Ba11InSb2As7 (Iba2) | r2SCAN+rVV10 | free path beyond which half of the heat is carried at 300 K by the Boltzmann equation in r2SCAN: 24.0 nm | share of the heat-carrying phonons' scattering that is by four-phonon collisions at 300 K by the Boltzmann equation in r2SCAN: 12.0 %
Pt2SiS6 (R-3, No. 148) | r2SCAN+rVV10 | free path beyond which half of the heat is carried at 300 K by the Boltzmann equation in r2SCAN: 155.0 nm | mean lattice thermal conductivity with one isotope of each element at 300 K by the Boltzmann equation in r2SCAN: 41.10 W/(m K) | share of the heat-carrying phonons' scattering that is by four-phonon collisions at 300 K by the Boltzmann equation in r2SCAN: 2.7 %
Ag2ZnGeTe4 (I-42m, No. 121) | r2SCAN+rVV10 | free path beyond which half of the heat is carried at 300 K by the Boltzmann equation in r2SCAN: 20.0 nm | share of the heat-carrying phonons' scattering that is by four-phonon collisions at 300 K by the Boltzmann equation in r2SCAN: 24.5 %
bornhardtite (Co3Se4) | r²SCAN | free path beyond which half of the heat is carried at 300 K by the Boltzmann equation in r2SCAN: 95.4 nm | share of the heat-carrying phonons' scattering that is by four-phonon collisions at 300 K by the Boltzmann equation in r2SCAN: 4.4 %
GdZnPO (R-3m) | r²SCAN | free path beyond which half of the heat is carried at 300 K by the Boltzmann equation in r2SCAN: 64.6 nm | share of the heat-carrying phonons' scattering that is by four-phonon collisions at 300 K by the Boltzmann equation in r2SCAN: 7.0 %
Ba2SrAu2Al2O5 (I4/mmm) | r²SCAN | free path beyond which half of the heat is carried at 300 K by the Boltzmann equation in r2SCAN: 3.0 nm | mean lattice thermal conductivity with one isotope of each element at 300 K by the Boltzmann equation in r2SCAN: 2.40 W/(m K) | share of the heat-carrying phonons' scattering that is by four-phonon collisions at 300 K by the Boltzmann equation in r2SCAN: 13.0 %
Zr2Co2SnTe (Pmc21) | r2SCAN+rVV10 | free path beyond which half of the heat is carried at 300 K by the Boltzmann equation in r2SCAN: 43.7 nm | share of the heat-carrying phonons' scattering that is by four-phonon collisions at 300 K by the Boltzmann equation in r2SCAN: 3.7 %
Cu6MnTaS8 (P-4m2, No. 115) | r²SCAN | free path beyond which half of the heat is carried at 300 K by the Boltzmann equation in r2SCAN: 79.0 nm | share of the heat-carrying phonons' scattering that is by four-phonon collisions at 300 K by the Boltzmann equation in r2SCAN: 14.5 %
Y4Mg3In14Sn3N24 (Cm) | r²SCAN | free path beyond which half of the heat is carried at 300 K by the Boltzmann equation in r2SCAN: 164.4 nm | mean lattice thermal conductivity with one isotope of each element at 300 K by the Boltzmann equation in r2SCAN: 18.36 W/(m K) | share of the heat-carrying phonons' scattering that is by four-phonon collisions at 300 K by the Boltzmann equation in r2SCAN: 5.0 %
CuPd3O4 (Cmmm, No. 65) | r2SCAN+rVV10 | free path beyond which half of the heat is carried at 300 K by the Boltzmann equation in r2SCAN: 146.6 nm | share of the heat-carrying phonons' scattering that is by four-phonon collisions at 300 K by the Boltzmann equation in r2SCAN: 9.8 %
HgTaO3 (P-4c2, No. 116) | r²SCAN | free path beyond which half of the heat is carried at 300 K by the Boltzmann equation in r2SCAN: 6.5 nm | share of the heat-carrying phonons' scattering that is by four-phonon collisions at 300 K by the Boltzmann equation in r2SCAN: 8.1 %
ZrTiRu2Rh2Al2 (R-3m) | r²SCAN | free path beyond which half of the heat is carried at 300 K by the Boltzmann equation in r2SCAN: 52.2 nm | share of the heat-carrying phonons' scattering that is by four-phonon collisions at 300 K by the Boltzmann equation in r2SCAN: 3.0 %
Be6Al6C3Se5S4 (P2, No. 3) | r²SCAN | free path beyond which half of the heat is carried at 300 K by the Boltzmann equation in r2SCAN: 142.9 nm | mean lattice thermal conductivity with one isotope of each element at 300 K by the Boltzmann equation in r2SCAN: 28.86 W/(m K) | share of the heat-carrying phonons' scattering that is by four-phonon collisions at 300 K by the Boltzmann equation in r2SCAN: 3.7 % | rise in the lattice thermal conductivity in r2SCAN at 300 K with one isotope of each element: 18.9 %
LuTa7O19 (P-6c2) | r²SCAN | free path beyond which half of the heat is carried at 300 K by the Boltzmann equation in r2SCAN: 5.6 nm | share of the heat-carrying phonons' scattering that is by four-phonon collisions at 300 K by the Boltzmann equation in r2SCAN: 15.0 %
W7MoTe16 (Pm) | r2SCAN+rVV10 | free path beyond which half of the heat is carried at 300 K by the Boltzmann equation in r2SCAN: 76.0 nm | share of the heat-carrying phonons' scattering that is by four-phonon collisions at 300 K by the Boltzmann equation in r2SCAN: 2.0 %
BaSnGeSbAs (Pm) | r²SCAN | free path beyond which half of the heat is carried at 300 K by the Boltzmann equation in r2SCAN: 31.1 nm | share of the heat-carrying phonons' scattering that is by four-phonon collisions at 300 K by the Boltzmann equation in r2SCAN: 11.2 %
Y6IrO12 (R-3, No. 148) | r²SCAN | free path beyond which half of the heat is carried at 300 K by the Boltzmann equation in r2SCAN: 45.7 nm | share of the heat-carrying phonons' scattering that is by four-phonon collisions at 300 K by the Boltzmann equation in r2SCAN: 6.8 %
Si2Te3 (P6122) | r2SCAN+rVV10 | free path beyond which half of the heat is carried at 300 K by the Boltzmann equation in r2SCAN: 15.7 nm | share of the heat-carrying phonons' scattering that is by four-phonon collisions at 300 K by the Boltzmann equation in r2SCAN: 17.0 %
B8 AlAs | r²SCAN | free path beyond which half of the heat is carried at 300 K by the Boltzmann equation in r2SCAN: 7.7 nm | share of the heat-carrying phonons' scattering that is by four-phonon collisions at 300 K by the Boltzmann equation in r2SCAN: 7.0 %
RbSb2O4(PO4) (C2/c, No. 15) | r²SCAN | free path beyond which half of the heat is carried at 300 K by the Boltzmann equation in r2SCAN: 12.6 nm | share of the heat-carrying phonons' scattering that is by four-phonon collisions at 300 K by the Boltzmann equation in r2SCAN: 11.0 %
Ba3Ru2O10 (Cm, No. 8) | r²SCAN | free path beyond which half of the heat is carried at 300 K by the Boltzmann equation in r2SCAN: 16.5 nm | share of the heat-carrying phonons' scattering that is by four-phonon collisions at 300 K by the Boltzmann equation in r2SCAN: 17.6 %
Sn2O(PO4)2 (Pnma, No. 62) | r²SCAN | free path beyond which half of the heat is carried at 300 K by the Boltzmann equation in r2SCAN: 9.5 nm | share of the heat-carrying phonons' scattering that is by four-phonon collisions at 300 K by the Boltzmann equation in r2SCAN: 23.5 %
γ-MnS (P6_3mc, No. 186) | r²SCAN | free path beyond which half of the heat is carried at 300 K by the Boltzmann equation in r2SCAN: 141.5 nm | share of the heat-carrying phonons' scattering that is by four-phonon collisions at 300 K by the Boltzmann equation in r2SCAN: 30.8 %
FePS3 (C2/m, No. 12) | r2SCAN+rVV10 | free path beyond which half of the heat is carried at 300 K by the Boltzmann equation in r2SCAN: 38.8 nm | share of the heat-carrying phonons' scattering that is by four-phonon collisions at 300 K by the Boltzmann equation in r2SCAN: 10.2 %